First-principles data

crystal & space group & functional & result \\
\hline
Hf$_{4}$O & Fdd2 & r2SCAN & volume per atom 18.3 Å3/atom \\
iron ditelluride & C2/m & r2SCAN & mean Bader effective charge Q$_{B}$ of Fe 0.67 e; mean Bader effective charge Q$_{B}$ of Te -0.33 e \\
Rh4Cu3Ge & I4/mmm & r2SCAN & logarithmic volume derivative of the magnetic moment 2.70; incompressibility K 214 GPa \\
MgMnP2O7 & P-1 & r2SCAN+U & mean Bader effective charge Q$_{B}$ of Mg 1.79 e; mean Bader effective charge Q$_{B}$ of Mn 1.61 e; mean Bader effective charge Q$_{B}$ of P 3.90 e; mean Bader effective charge Q$_{B}$ of O -1.60 e \\
Y$_{3}$Al$_{3}$Si$_{2}$ & Cmcm & r2SCAN & plasma energy ħω_p 2.93 eV; square root of the mean-square Fermi velocity 4.21 ×10⁵ m/s; ρ·λ 25.1 ×10⁻¹⁶ Ω m²; ω$_{p}$,min 2.87 eV; maximum plasma frequency 2.98 eV; best-axis ρλ 23.6 ×10⁻¹⁶ Ω m² \\
Na$_{2}$SmAcTe$_{4}$ & P2/m & r2SCAN+rVV10 & effective electron mass at 2° to the c direction 0.44 m0; effective electron mass in the b direction 0.45 m0; electron effective mass at 2° from the normal to the bc plane 0.66 m0 \\
Ca2AuAs & Fm-3m & r2SCAN + spin-orbit coupling & VB spin splitting 0.00 meV; valence-band spin-splitting strength α$_{v}$ 0.00 eV Å; spin-splitting energy ΔE (CB) 0.00 meV; conduction-band spin-splitting constant α 0.00 eV Å \\
Pb$_{4}$Hf$_{2}$Sb$_{2}$O$_{13}$ & Imm2 & r2SCAN & magnitude of C$_{Q}$(Sb) 103 MHz; highest pure quadrupole resonance frequency of antimony 30.8 MHz \\
Sc$_{4}$ZrSb$_{5}$ & Immm & r2SCAN+rVV10 & C$_{44}$ 30.5 GPa; C$_{55}$ 78.8 GPa; C$_{66}$ 30.2 GPa \\
La$_{3}$Ag$_{4}$Al$_{4}$ & Immm & r2SCAN & CIELAB lightness 76; redness (a*) -1; color parameter b* 4; CIELAB chroma C* 4 \\
SrIn2NpF8 & Pmmm & r2SCAN & theoretical smallest direct gap 0.84 eV; theoretical band gap in the presence of spin-orbit coupling 0.93 eV \\
V$_{4}$AuC$_{3}$ & P6$_{3}$/mmc & r2SCAN & unscreened plasma energy of the conduction electrons 2.90 eV; minimum unscreened plasma energy over polarizations 2.04 eV; energy of the lowest plasmon mode 12.36 eV; plasmonic quality factor −ε$_{1}$/ε$_{2}$ at 633 nm 0.38; solar absorptance of an opaque sample 38 %; VLT (10 nm film) 23 % \\
LiPd$_{6}$Pt & Fm-3m & r2SCAN & ΔE$_{f}$ -0.20 eV atom⁻¹ \\
La$_{2}$Ni$_{4}$GaAs$_{3}$ & P-4m2 & HSE06 & theoretical band gap E$_{g}$ 0.00 eV \\
half-Heusler MnIrSb & F-43m & r2SCAN & mean Bader effective charge Q$_{B}$ of Mn 0.91 e; mean Bader effective charge Q$_{B}$ of Ir -1.33 e; mean Bader effective charge Q$_{B}$ of Sb 0.42 e \\
RbLiNpBr$_{6}$ & P-31c & r2SCAN+U & volume per atom 37.7 Å3/atom \\